Task: estimate the transition-state theory on ωB97M-V//r2SCAN+rVV10 result for the reaction Hf(NMe2)4 → HfC8H24N4(H)* (in which the surface's O-H bond parts, with what it took from the surface in brackets; Hf(NMe2)4 = tetrakis(dimethylamido)hafnium) at a full inhibitor layer of octylphosphonic acid (bound by OctPO3H2 + OH* → PC8H17O3* + H* + H2O; 5.0 per nm²), less one molecule per cell, on a-HfO2 with an OH site density of 6.7 sites/nm² (1.19 nm² cell, gas at 10 Pa) (remark: not checked against measurements; from a constrained structure, not a true saddle; one patch of a glass that a learned potential made; the reference layer relaxed to a lower form; with estimated vibrations).
Answer: Arrhenius Ea of the reaction from the adsorbed state at 250 °C 3.41 eV, log10 of the first-order rate constant for reaction of the adsorbed species, in s⁻¹, at 250 °C -23.0 and log10 of the fraction of impinging molecules that react at 250 °C -35.2